compound & symmetry & case & functional & remark & energy of substitution [eV] \\
\hline
Cu₃AsS₄ & Pmn2₁, No. 31 & Pt on the As site, substituted fraction x = 1/4 & optPBE-vdW & doubtful: it includes the strain energy of another functional's geometry & 0.36 \\
orthorhombic CuGeO3 & Pmma & Pt substituting for Cu, 1 in 6 & r²SCAN & not the ground state; doubtful: it includes the strain energy of another functional's geometry & 1.37 \\
Ti₂MnPt₂CuAl₂ & P-4m2, No. 115 & Ge on the Al site, substituted fraction x = 1/8 & MACE-MPA-0 (machine-learned potential) & - & 0.97 \\
BaGa₂O₄ (barium gallate) & Cc, No. 9 & Al on the Ga site (site 1 of 2), substituted fraction x = 1/8 & GGA-PBEsol & - & -2.68 \\
Li₂Sb & P31c, No. 159 & Cd on the Li site (13-fold site), substituted fraction x = 1/36 & GGA-PBEsol & - & 0.64 \\
Ti₄C₂SbP & P-6m2, No. 187 & Pb on the Sb site, substituted fraction x = 1/4 & HSE & doubtful: it includes the strain energy of another functional's geometry & 0.36 \\
MgCdSSe & P3m1, No. 156 & Sb on the S site (site 3 of 3), substituted fraction x = 1/9 & optB88-vdW & doubtful: it includes the strain energy of another functional's geometry & 3.72 \\
Nb4AsP3 & Pm & Ge substituting for As (site 2 of 2), 1 in 4 & TM & doubtful: it includes the strain energy of another functional's geometry & 1.01 \\
La₂W₂O₉ & P-1, No. 2 & Bi on the W site (5-fold site), substituted fraction x = 1/4 & r²SCAN & doubtful: two programs disagree under PBEsol & 8.13 \\
Sr₃Ni₄Sb₄ & I-42m, No. 121 & Ca on the Sr site, substituted fraction x = 1/9 & LDA & doubtful: it includes the strain energy of another functional's geometry & -0.06 \\
AgCu₄Zn₈ & C2/m, No. 12 & In on the Zn site (12-fold site), substituted fraction x = 1/16 & BEEF-vdW & doubtful: it includes the strain energy of another functional's geometry & 0.51 \\
two-layer pseudowollastonite (calcium metasilicate) & C2/c, No. 15 & Cr on the Si site (site 2 of 2), substituted fraction x = 1/6 & HSE & - & 3.65 \\
TaNbCo & Fmmm, No. 69 & Ir on the Co site, substituted fraction x = 1/12 & PET-OMat-S (machine-learned potential) & - & -0.53 \\
NbPt₂ & Immm, No. 71 & Ag on the Nb site, substituted fraction x = 1/9 & GGA-PBEsol & - & 2.71 \\
MgScPtCu & F-43m & Pd substituting for Pt, 1 in 8 & PET-OMat-S (machine-learned potential) & - & 0.67 \\
rock salt cadmium selenide & - & S on the Se site, substituted fraction x = 1/27 & HSE & - & 0.03 \\